monoclinic HfO$_{2}$, Cu–Lu defect pair (Cu$_{i}$–Lu$_{Hf}$), charge +1, spin 1/2, about C1 symmetry, nucleus: O with 1 Cu at 1.91 Å and 3 Hf at 2.13 to 2.19 Å, 1.91 Å from the atom with the most spin by HSE06 => PAW-sphere p spin population of the atom 0.078 electrons